Within r²SCAN on HSE06 geometries, a pair made of a Cd dopant on a Ga site and a Mg dopant on a Ga site in 3C-gallium(III) phosphide (charge -1, spin 1/2, about Cs symmetry, nucleus: P with 3 Ga at 2.33 to 2.35 Å and 1 Mg at 2.48 Å, 3.89 Å from the atom with the most spin) (remark: the isotropic part lacks core polarization) is found to have an isotropic ³¹P hyperfine coupling constant of 56.4 MHz and a ³¹P anisotropic hyperfine coupling constant b (A∥ = a + 2b) of 28.6 MHz.